DFT results

Task: estimate the r2SCAN+rVV10 result for the reaction O-H* + MoO2Cl2 → O-MoO2Cl* + HCl at a full inhibitor layer of pyrrole (bound by pyrrole + OH* → C4H4N* + H2O; 2.7 per nm²) on a-Al2O3 slab with 7.2 surface OH per nm² (simulation cell cross-section 1.11 nm²) (remark: one patch of a glass that a learned potential made; the slab has a lower form).
Answer: net Bader charge of the reacting O atom at the TS -1.20 e, net Bader charge of the reacting H atom at the TS 0.50 e, net Bader charge of the reacting Mo atom at the TS 2.60 e and net Bader charge of the reacting Cl atom at the TS -0.51 e

Q: What does rev-vdW-DF2//r2SCAN+rVV10 give for the reaction N-H* + SiCl4 → N-SiCl3* + HCl on a-Si3N4 surface bearing 4.3 NH2 groups and 4.3 NH groups per nm² (simulation cell cross-section 1.16 nm²) (remark: not checked against measurements; its edge-sharing tetrahedra may be unusually reactive; one patch of a glass that a learned potential made; the adsorbed by-product has given its proton to another atom; the slab has a lower form)?
A: The ΔE, separated reactants → adsorbed products is -1.75 eV and the byproduct desorption energy, E_des is 1.26 eV.

Q: What does a collision-limit estimate on r2SCAN-D4//PBE0-D3(BJ) give for the gas-phase reaction Ga(OH)3 → Ga(OH)2 + OH (remark: not checked against measurements)?
A: The log10 of the upper limit to the high-pressure-limit rate constant (s⁻¹) at 200 °C is -26.4, the log10 of the upper limit to the high-pressure-limit rate constant (s⁻¹) at 300 °C is -18.6 and the log10 of the upper limit to the high-pressure-limit rate constant (s⁻¹) at 400 °C is -13.2.

Q: What does ωB97M-V without VV10//ωB97X-D3(BJ) give for gaseous MoMe (name: methylmolybdenum) (remark: not checked against measurements)?
A: The static isotropic electronic polarizability α_iso is 12.1 Å3.